DFT results

Compound	Symmetry	Method	Result
Y2O2(SeO4)	I41/acd	HSE06	optical permittivity ε_opt 3.55; index of refraction 1.88; double refraction 0.003; sub-bandgap reflectance 0.094; electronic polarizability 12.5 Å³ per formula unit
RbCaSb	P4/nmm	r2SCAN and r2SCAN+rVV10	optical permittivity ε_opt 5.41; lattice contribution to the permittivity ε_latt 4.74; index of refraction 2.33; double refraction 0.149; sub-bandgap reflectance 0.159; electronic polarizability 17.2 Å³ per formula unit